Calculated properties

Formula & Symmetry & Case & Theory & Remark & Substitutional energy [eV] \\
\hline
SiSe2 & P21/c & W substituting for Si (site 2 of 2), 1 in 8 & vdW-DF-cx & doubtful: it includes the strain energy of another functional's geometry & 2.6 \\
rhombohedral BiAlO3 & R3c & Pt substituting for Bi, 1 in 8 & vdW-DF-cx & doubtful: it includes the strain energy of another functional's geometry & 4.0 \\
Hf3Zr2Ge3 & P6_3/mcm & In(Ge), 1 out of 12 & rev-vdW-DF2 & doubtful: it includes the strain energy of another functional's geometry & 1.6 \\
Nb6WIr & Amm2 & Ti(Nb) (site 1 of 4), 1 out of 24 & r²SCAN & - & 0.1 \\
FeAl6 & Cmcm & Ta(Al) (site 2 of 3), 1 out of 24 & HSE & - & -0.1 \\
ordered Sc4.5In1.5N & P-3m1 & Bi(In) (site 2 of 2), 1 out of 6 & DFT-LDA & doubtful: it includes the strain energy of another functional's geometry & 0.1 \\
ScInAl2N4 & P3m1 & O substituting for N (site 1 of 8), 1 in 32 & HSE & doubtful: it includes the strain energy of another functional's geometry & -1.9 \\
antiperovskite Ti3InN & - & Rh(Ti), 1 out of 24 & SevenNet-l3i5 (machine-learned potential) & - & 1.4 \\